{"formula": "N on O's site in amorphous InGaZnO4 of low density (5.24 g/cm³)", "case": "at an O site originally bonded to Zn at 2.00 Å, In at 2.04 Å, In at 2.05 Å", "xc": "DD-PBE0", "remark": "a learned potential made the glass; not checked against measurements, and a related check on crystals missed; one site in one model", "reaction energy for filling the oxygen vacancy with ½N2 (charge state 0 → -1, Fermi level at the CBM, negative if favorable) [eV]": 0.35, "reaction energy for filling the oxygen vacancy with ½N2 (charge state +2 → -1, Fermi level at the CBM, negative if favorable) [eV]": -0.91}
{"formula": "nitrogen substituting for oxygen in amorphous indium zinc oxide with In:Zn = 2:1", "case": "original O-site coordination: 1 Zn + 2 In at 1.90, 2.05 and 2.08 Å, respectively", "xc": "DD-PBE0", "remark": "a learned potential made the glass; not checked against measurements, and a related check on crystals missed; one site in one model; includes a lasting rearrangement of the glass", "reaction energy for filling the oxygen vacancy with ½N2 (charge state 0 → -1, Fermi level at the CBM, negative if favorable) [eV]": 0.89, "reaction energy for filling the oxygen vacancy with ½N2 (charge state +2 → -1, Fermi level at the CBM, negative if favorable) [eV]": 0.90}
{"formula": "nitrogen substituting for oxygen in amorphous gallium zinc oxide with Ga:Zn = 1:5", "case": "O site originally coordinated by two Ga at 1.80 and 1.82 Å and one Zn at 1.96 Å", "xc": "DD-PBE0", "remark": "a learned potential made the glass; not checked against measurements, and a related check on crystals missed; one site in one model", "reaction energy for filling the oxygen vacancy with ½N2 (charge state 0 → -1, Fermi level at the CBM, negative if favorable) [eV]": -0.12, "reaction energy for filling the oxygen vacancy with ½N2 (charge state +2 → -1, Fermi level at the CBM, negative if favorable) [eV]": -2.69}
{"formula": "F on O's site in amorphous In-Ga-Zn oxide (In:Ga:Zn = 1:1:2)", "case": "at an O site originally bonded to Zn at 1.94 Å, Zn at 2.00 Å, In at 2.12 Å, Ga at 2.14 Å", "xc": "DD-PBE0", "remark": "a learned potential made the glass; not checked against measurements; one site in one model; includes a lasting rearrangement of the glass", "reaction energy for filling the oxygen vacancy with ½F2 (charge state 0 → +1, Fermi level at the CBM, negative if favorable) [eV]": -3.58, "reaction energy for filling the oxygen vacancy with ½F2 (charge state +2 → +1, Fermi level at the CBM, negative if favorable) [eV]": -5.57}
{"formula": "Cl_O in a-Ga2O3", "case": "at an O site with original Ga–O bond lengths of 1.86, 1.86 and 1.91 Å", "xc": "HSE06 (relaxed in HSE06)", "remark": "a learned potential made the glass; not checked against measurements; one site in one model", "reaction energy for filling the oxygen vacancy with ½Cl2 (charge state 0 → +1, Fermi level at the CBM, negative if favorable) [eV]": -0.45, "reaction energy for filling the oxygen vacancy with ½Cl2 (charge state +2 → +1, Fermi level at the CBM, negative if favorable) [eV]": -3.34}
{"formula": "N on O's site in amorphous In-Ga-Zn oxide (In:Ga:Zn = 1:2:1)", "case": "at an O site originally bonded to Ga at 1.85 Å, Ga at 1.86 Å, In at 2.22 Å", "xc": "DD-PBE0", "remark": "a learned potential made the glass; not checked against measurements, and a related check on crystals missed; one site in one model; includes a lasting rearrangement of the glass", "reaction energy for filling the oxygen vacancy with ½N2 (charge state 0 → -1, Fermi level at the CBM, negative if favorable) [eV]": -0.82, "reaction energy for filling the oxygen vacancy with ½N2 (charge state +2 → -1, Fermi level at the CBM, negative if favorable) [eV]": -0.98}
{"formula": "a-InGaZnO (In:Ga:Zn = 4:2:3) with one O atom replaced by Cl", "case": "at an O site with original Ga–O bonds of 1.89 and 1.92 Å and In–O bonds of 2.29 and 2.30 Å", "xc": "DD-PBE0", "remark": "a learned potential made the glass; not checked against measurements; one site in one model", "reaction energy for filling the oxygen vacancy with ½Cl2 (charge state 0 → +1, Fermi level at the CBM, negative if favorable) [eV]": -1.37, "reaction energy for filling the oxygen vacancy with ½Cl2 (charge state +2 → +1, Fermi level at the CBM, negative if favorable) [eV]": -1.13}
{"formula": "fluorine substituting for oxygen in amorphous indium zinc oxide with In:Zn = 1:2", "case": "at an O site with original Zn–O bond lengths of 1.86, 1.90 and 1.90 Å", "xc": "HISS", "remark": "a learned potential made the glass; not checked against measurements; one site in one model", "reaction energy for filling the oxygen vacancy with ½F2 (charge state 0 → +1, Fermi level at the CBM, negative if favorable) [eV]": -4.35, "reaction energy for filling the oxygen vacancy with ½F2 (charge state +2 → +1, Fermi level at the CBM, negative if favorable) [eV]": -5.41}
{"formula": "F on O's site in amorphous In-Ga-Zn oxide (In:Ga:Zn = 1:3:6)", "case": "at an O site originally bonded to Zn at 1.93 Å, Zn at 1.98 Å, Zn at 2.00 Å, Zn at 2.11 Å", "xc": "DD-PBE0", "remark": "a learned potential made the glass; not checked against measurements; one site in one model", "reaction energy for filling the oxygen vacancy with ½F2 (charge state 0 → +1, Fermi level at the CBM, negative if favorable) [eV]": -3.87, "reaction energy for filling the oxygen vacancy with ½F2 (charge state +2 → +1, Fermi level at the CBM, negative if favorable) [eV]": -5.89}
{"formula": "F on O's site in amorphous In-Ga-Zn oxide (In:Ga:Zn = 1:3:2)", "case": "at an O site originally bonded to Ga at 1.86 Å, Ga at 1.87 Å, Ga at 2.19 Å, In at 2.30 Å", "xc": "DD-PBE0", "remark": "a learned potential made the glass; not checked against measurements; one site in one model", "reaction energy for filling the oxygen vacancy with ½F2 (charge state 0 → +1, Fermi level at the CBM, negative if favorable) [eV]": -3.40, "reaction energy for filling the oxygen vacancy with ½F2 (charge state +2 → +1, Fermi level at the CBM, negative if favorable) [eV]": -4.96}
{"formula": "Cl on O's site in amorphous In-Ga-Zn oxide (In:Ga:Zn = 5:1:6)", "case": "at an O site originally bonded to Zn at 1.91 Å, Zn at 1.93 Å, Zn at 1.94 Å, Zn at 1.98 Å", "xc": "DFT (r2SCAN)", "remark": "a learned potential made the glass; not checked against measurements; one site in one model", "reaction energy for filling the oxygen vacancy with ½Cl2 (charge state 0 → +1, Fermi level at the CBM, negative if favorable) [eV]": -2.05, "reaction energy for filling the oxygen vacancy with ½Cl2 (charge state +2 → +1, Fermi level at the CBM, negative if favorable) [eV]": -1.75}
{"formula": "chlorine substituting for oxygen in amorphous indium gallium oxide with In:Ga = 3:1", "case": "at an O site with original In–O bond lengths of 2.15, 2.16, 2.17 and 2.21 Å", "xc": "hybrid DFT (HSE06)", "remark": "a learned potential made the glass; not checked against measurements; one site in one model", "reaction energy for filling the oxygen vacancy with ½Cl2 (charge state 0 → +1, Fermi level at the CBM, negative if favorable) [eV]": -1.41, "reaction energy for filling the oxygen vacancy with ½Cl2 (charge state +2 → +1, Fermi level at the CBM, negative if favorable) [eV]": -1.36}